First-principles data

| Crystal | Space group | Functional | Remark | Result |
|---|---|---|---|---|
| monoclinic samarium magnesium zirconium oxide (Sm2MgZrO6) | P21/c | HSE06 | 4f levels left out | calculated electronic band gap 6.0 eV |
| WMoSe4 | Cmc21 | r2SCAN | - | net magnetic moment μ 0.0 Bohr magnetons per atom |